When a vacuum-separated HfO₂ (-111) slab containing 5 cation layers and constructed from the monoclinic structure (space group P21/c) (exchange of one O for 2 F on both faces, 4 per face per 44 Å² cell) is calculated with one-shot HSE06 on r2SCAN+rVV10 orbitals and geometries (remark: not checked against measurements), the surface energy γ (mean of both faces, relative to the crystal and free HF and H2O at 0 K) is -0.90 J/m2, the relative energy (references: monoclinic P21/c bulk, free HF and free H₂O, 0 K) is -245.0 meV per cation, the ΔE per O → 2 F exchange vs. the bare slab (HF in, H₂O out, negative if favorable) is -1.381 eV and the change in ionization potential relative to the bare film (from the bulk VBM, averaged over both surfaces) is 2.68 eV.